Computed values

According to r2SCAN, a substitutional I impurity at the C site (I_C) in monoclinic boron carbide (B4C) (Cm) (lattice site of multiplicity 2 and Wyckoff letter a, bonded to 4 B, bond lengths averaging 1.56 Å) (remark: this charge state isn't settled) has a nearest-neighbour I–B distance, charge state -3 of 2.06 angstrom and an off-center displacement of I (charge state -3) of 0.56 angstrom.
According to r²SCAN + spin-orbit coupling + a Boltzmann size-effect model, orthorhombic Nb5B6 (Cmmm) (averaged over crystallographic orientations, no grain boundaries, Fuchs-Sondheimer p = 0, b > a) (remark: not checked against measurements; its bulk resistivity comes from a calculation that missed its lab check) has a square-wire resistivity at 295 K and 5 nm linewidth of 37.9 uOhm cm, a square-wire resistivity at 295 K and 10 nm linewidth of 25.0 uOhm cm, a square-wire resistivity at 295 K and 20 nm linewidth of 18.5 uOhm cm and a square-wire resistivity at 295 K and 50 nm linewidth of 14.7 uOhm cm.
According to r²SCAN+rVV10, polar orthorhombic (Pca21) Hf0.5Zr0.5O2 with Y on 3.12% of the cation sites and P on 3.12% of the cation sites (stress-free, one quasi-random Hf15Zr15YPO64 cell, uniform polarization reversal through the tetragonal structure) has a cell volume per cation at the saddle point of 33.73 Å3 and a calculated band gap Eg (at the transition state) of 4.30 eV.
At the RPBE level, an O vacancy near the interface of amorphous La2O3 on amorphous SiO2 (5.9 Å into the amorphous SiO2 from interface 1, total charge 0, reaction: Si-Si + H2 → Si-H + H-Si) (remark: one path at one site in one model; not checked against measurements) shows an EIS relative to neutral site + H2(g) of 0.09 eV, a transition-state energy relative to the isolated neutral site and gas-phase H2 of 2.14 eV and a final-state energy, EFS, with the bare neutral site and H2 in the gas phase as the energy zero of -0.36 eV.
At the PBEsol level, randomly placed Zr atoms on Mo sites in Mo (Im-3m) (3.0 per 100 lattice sites) shows a root-mean-square displacement of atoms from their ideal lattice positions of 0.03 angstrom and a largest principal strain against the equal-volume perfect lattice in any cell, good to 2 points of 0.1 %.
At the r²SCAN+rVV10 level, the band of the rock of CH3 bonded to C (mixed with the twist of CH2 bonded to C and Zn; twist of CH2 bonded to C and Rh; the highest in wavenumber of 4 such; 2 modes per cell) at the reacting site after the step ZnEt2 → ZnEt* + Et* on bare Rh(111) (1.0 nm² cell) (remark: such values missed their lab check in r2SCAN+rVV10; the product may have lower forms) shows a harmonic vibrational frequency of the band's lowest mode of 1212 1/cm and a highest harmonic normal-mode frequency within the band of 1235 1/cm.
According to r²SCAN+rVV10, a gain peak (mostly the antisymmetric Ge-H stretch of GeH3 bonded to Ge) in the infrared difference spectrum (after less before, reacting groups only, field normal to the surface, 20 cm-1 line width) of the step Ge2H6(g) → Ge2H5* + H* (at the two atoms of one dimer (bare Si and bare Si)) on otherwise H-terminated Si(001)-2×1 (lateral cell size 2.4 nm²) (remark: the product may have lower forms) has a harmonic vibrational frequency of 2148 1/cm.
At the r²SCAN+rVV10 level, the reaction H2O(g) → OH* + H* (dissociative adsorption; OH goes to the In atom and H to the P atom) at two bonded surface atoms (bare In and bare P) on pristine (110) facet of InP (periodic cell with a 1.47 nm² cross section) (remark: charges from the smooth valence density) shows a total Bader charge of the atoms that came from the gas, with the products adsorbed of -1.09 e.
According to r²SCAN ΔSCF on r²SCAN+rVV10 geometries, a C atom (in C9H21O3Ti; bonded to H, O and 2 C; C-O 1.44 Å, C-C 1.51 to 1.52 Å; one of 2 alike) of the adsorbed product of the step Ti(OiPr)4 → Ti(OiPr)3* + OiPr* on clean wz-ZnO(10-10) surface (adsorbed at a surface density of 0.75 × 10¹⁴ per cm²) (remark: its lab check passed, but had no case like this; the product may have lower forms) has a C 1s BE (vs. E_vac of the adsorbate-free surface, one-point calibration to experiment) of 291.42 eV.
At the r²SCAN molecular dynamics level, the recoil ejection of GaF2 from the surface of reconstructed OH-terminated amorphous InGaZnO4 surface with 6.9 HF/nm² added (GaF2 launched as a whole with 11.92 eV along the outward normal, its Ga having 2 bonds to surface O and lying 1.08 Å below the outermost atom, 1.16 nm² surface cell, T = 0 K, single trajectory) (remark: a learned potential made the glass) shows a vertical displacement of GaF2 at 11.8 fs of 0.530 angstrom, a vertical displacement of GaF2 at 23.8 fs of 1.02 angstrom, a vertical displacement of GaF2 at 38.8 fs of 1.53 angstrom, a vertical displacement of GaF2 at 56.8 fs of 2.01 angstrom, a vertical displacement of GaF2 at 82.3 fs of 2.52 angstrom and a vertical displacement of GaF2 at 113.8 fs of 3.00 angstrom.
At the LAK on r²SCAN geometries level, a Ga atom (bonded to 4 O at 1.81 to 1.89 Å) in amorphous Ga-Zn oxide (Ga:Zn = 2:1) (defect-free, quenched sample 5) (remark: such values missed their lab check; a learned potential made the glass) shows a ⁷¹Ga C_Q of 16.5 MHz.
According to PBEsol ΔSCF on r²SCAN+rVV10 geometries, a surface Hf atom (bonded to H and 6 O; 0.9 Å below the adsorbate-free surface's top heavy atom; one of 2 alike) beside intact adsorbed SiH4 on HfO2(-111) (monoclinic, clean surface) (adsorbed at a surface density of 0.76 × 10¹⁴ per cm²) (remark: its lab check passed, but had no case like this; at best metastable, as a reacted form is lower; less sure for a transition metal in a compound) has a Hf 4f7/2 CLS relative to the substrate component of -0.11 eV.
According to PBEsol on HSE06 geometries, Ti on Al's site next to interstitial H in wurtzite AlN (P63mc) (charge -2, spin 1, about Cs symmetry, nucleus: Ti with 1 H at 1.76 Å and 4 N at 2.11 to 2.19 Å, part of the defect and with the most spin) (remark: transition-metal guests' couplings missed their lab check; the orbital term is left out, and may be large) has an axial component of the ⁴⁷Ti hyperfine tensor, (A∥ − a_iso)/2 of -1.68 MHz.
According to r²SCAN-D4//ωB97X-D3(BJ), the gas-phase reaction Hf(CH3O)(MeCp)2(CH3) + Si(O)(OSiH3)2 → Hf(OSi(OSiH3)2(cyclo[C(CH3)CHCHCHCH]))(CH3O)(MeCp)(CH3) (second reactant: a molecular model of a silanone, which is an Si=O; surface modeled: silica) (remark: not checked against measurements) has a H(TS) − H(separated reactants) at 298 K on the singlet (S = 0) surface of 5.0 kJ/mol.
At the RPBE level, C_Si at the Σ9 (221)[1-10] STGB in fluorite-type CoSi2 (0.79 solute atoms/nm²) (remark: not checked against measurements) shows a lowest segregation energy relative to the same kind of site in bulk CoSi2 (negative if bound) of -1.10 eV.
At the HSE06 level, O on P's site next to Te on P's site in zinc-blende GaP (F-43m) (charge +1, spin 1/2, about C1 symmetry, nucleus: Ga with 4 P at 2.36 Å, 3.87 Å from the atom with the most spin, the higher in isotropic coupling's size of 2 such) (remark: this charge is never the stable one) shows a site spin magnetisation (Voronoi-cell integration) of 0.022 electrons, a site-projected net spin of s character (PAW sphere) of 0.007 electrons, a l = 1 component of the spin population in the atom's PAW sphere of 0.009 electrons and a d contribution to the site's PAW-sphere spin magnetisation of 0.004 electrons.
At the r²SCAN+rVV10//rev-vdW-DF2 level, the reaction 6 Al(CH3)3(g) + ZrI4(g) -> ZrAl2(s) + 4 Al(CH3)2I(g) + 10 CH3(g), per formula unit of ZrAl2 (remark: this method missed its lab check, putting depositions too far uphill) shows a reaction energy without zero-point or thermal corrections of 15.33 eV, a ΔrG at 200 °C, pi = 1 bar for every gas of 10.02 eV, a ΔrG at 300 °C, pi = 1 bar for every gas of 9.09 eV and a ΔrG at 400 °C, pi = 1 bar for every gas of 8.16 eV.
According to PBEsol on HSE06 geometries, the F–N complex (F_O–N_O) in α-alumina (R-3c) (charge -1, spin 1/2, about C1 symmetry, nucleus: F with 3 Al at 1.75 to 2.10 Å, part of the defect, 2.41 Å from the atom with the most spin) (remark: this charge is never the stable one; in a test radical the isotropic part was over 25% off the all-electron value) has a Fermi contact hyperfine constant for ¹⁹F of 1563 MHz and a ¹⁹F dipolar hyperfine coupling T (A∥ = A_iso + 2T) of 71.0 MHz.
According to HSE06, a substitutional Nb impurity at the Zr site (Nb_Zr) in monoclinic zirconia (P21/c) (charge -1, spin 1, about C1 symmetry, nucleus: O with 3 Zr at 2.15 to 2.22 Å and 1 Nb at 2.28 Å, 2.28 Å from the atom with the most spin) has an oxygen-17 hyperfine interaction tensor eigenvalue closest to zero of 0.22 MHz, a ¹⁷O principal hyperfine coupling constant (middle by magnitude) of -1.80 MHz, a ¹⁷O A-tensor eigenvalue of largest magnitude of 3.59 MHz and a core-polarization contribution to the ¹⁷O isotropic hyperfine coupling constant of 0.79 MHz.
At the r²SCAN+rVV10 level, Zn_6 cluster adsorbed on Co(0001) (no reaction with the surface) (remark: this method missed its lab check; a larger cell may hold a lower, longer shape) shows a ΔE(upright or heaped − flat-lying) of 0.20 eV.
According to CCSD(T)//ωB97X-D3(BJ), the gas-phase dissociation Rh(NH2)(chd) → Rh(chd) + NH2 (chd: 1,3-cyclohexadiene) (remark: not checked against measurements; some of this molecule's thresholds have a large triples correction) has a bond cleavage energy at 0 K of 3.75 eV.
At the HSE06 level, a substitutional Co impurity at the Bi site (Co_Bi) in rhombohedral bismuth telluride (remark: this charge state isn't settled) shows a nearest-neighbour Co–Te distance, charge state -1 of 2.80 angstrom and an off-center displacement of Co (charge state -1) of 0.17 angstrom.
At the PBE0-D3(BJ) on r²SCAN+rVV10 geometries level, one Kr atom in amorphous phase of SnO2 (lowest-energy site in one cell, centered 1.43 Å from the nearest atom of the pristine glass, shortest contact Kr–O 2.61 Å) (remark: not checked against measurements; a learned potential made the glass; bonds of the glass change) shows a binding energy of the dissolved species in the host (free gas as zero, negative if bound) of 2.15 eV.
At the rev-vdW-DF2 level, the dissociation of adsorbed CH3C(C)NCCHN into adsorbed CH3C(C)NC and HCN on mixed Al/Co-terminated CoAl(110) precovered with 14.3 aluminum atoms per nm² (simulation cell of 0.91 nm² in the surface plane) (remark: this method missed its lab check on clean surfaces' barriers; an adsorbed state may be short-lived; the barrier may be too high, as the path starts above the reactants' lowest state; the surface itself rearranges; the barrier may be too low, as DFT didn't follow the whole path) shows an activation barrier relative to the adsorbed reactant of 1.85 eV.